First-principles data

* the gas-phase dissociative electron attachment e⁻ + Co(EtCp)(OH) → Co(EtCp)⁻ + OH: PBE0-D3(BJ)//ωB97X-D3(BJ) (remark: not checked against measurements) reaction threshold energy from thermochemistry at 0 K 3.40 eV
* gas-phase dissociative ionization e⁻ + RuH(iPr-amd)(CO)2 → RuH(CO)2⁺ + iPr-amd + 2 e⁻, iPr-amd: N,N'-diisopropylacetamidinato: B2GP-PLYP-D3(BJ)//ωB97X-D3(BJ) (remark: not checked against measurements) reaction threshold energy from thermochemistry at 0 K 12.12 eV
* gas-phase dissociative ionization e⁻ + BMe3(NHMe2) → BMe2(NHMe2)⁺ + CH3 + 2 e⁻: B2GP-PLYP-D3(BJ)//ωB97X-D3(BJ) (remark: not checked against measurements) reaction threshold energy from thermochemistry at 0 K 8.18 eV
* gas-phase ion-pair formation e⁻ + Ge(hmds)(OH) → Ge(OH)⁺ + hmds⁻ + e⁻, hmds: bis(trimethylsilyl)amido: ωB97M-V//ωB97X-D3(BJ) (remark: not checked against measurements) reaction threshold energy from thermochemistry at 0 K 8.08 eV
* PCl(NiPr$_{2}$)⁺ + Cl + 2e⁻ channel in electron ionization of gaseous PCl$_{2}$(NiPr$_{2}$): ωB97M-V//ωB97X-D3(BJ) (remark: not checked against measurements) reaction threshold energy from thermochemistry at 0 K 9.88 eV
* gas-phase dissociative ionization e⁻ + MoCl2(PMe3) → MoCl(PMe3)⁺ + Cl + 2 e⁻: CCSD(T)//ωB97X-D3(BJ) (remark: not checked against measurements) reaction threshold energy from thermochemistry at 0 K 10.57 eV
* the gas-phase ion-pair formation e⁻ + BMe2(CH2SiMe3) → BMe(CH2SiMe3)⁺ + CH3⁻ + e⁻: B2GP-PLYP-D3(BJ)//ωB97X-D3(BJ) (remark: not checked against measurements) reaction threshold energy from thermochemistry at 0 K 9.77 eV
* gas-phase dissociative ionization e⁻ + SiF3(iPr-amd) → SiF2(iPr-amd) + F⁺ + 2 e⁻, iPr-amd: N,N'-diisopropylacetamidinato: r2SCAN-D4//ωB97X-D3(BJ) (remark: not checked against measurements) reaction threshold energy from thermochemistry at 0 K 24.26 eV